Formula  Case  Method  Remark  Result
a free-standing (100) film of 6 cation layers cut from non-polar orthorhombic (Pbcn) HfO2  indexed on a 4.9 × 5.7 × 5.2 Å cell, at -1.5% biaxial strain, bare  LDA on r2SCAN+rVV10 geometries  not checked against measurements  γ_surf (mean of both faces, relative to the equally strained crystal) 2.26 J/m^2; ΔE vs. unstrained bulk m-phase (P21/c) 860.4 meV per cation; total energy of the uncleaved crystal at matching strain relative to that of undeformed monoclinic bulk (space group P21/c) 181.5 meV per cation; magnitude of the vacuum-level offset between the two faces 0.00 eV
a free-standing (111) film of 6 cation layers cut from monoclinic (P21/c) ZrO2  bare  r2SCAN+rVV10  not checked against measurements  γ_surf (mean of both faces) 1.57 J/m^2; E_rel (reference: bulk monoclinic P21/c) 402.5 meV per cation; magnitude of the vacuum-level offset between the two faces 0.00 eV